compound, space group, method, remark, formation enthalpy [eV/atom]
Cr4TiC5, #166, r2SCAN+rVV10, doubtful: it includes the strain energy of another functional's geometry, -0.2
Mg2Y2Rh4SnSi3, #12, HSE06 hybrid DFT, doubtful: it includes the strain energy of another functional's geometry, -1.0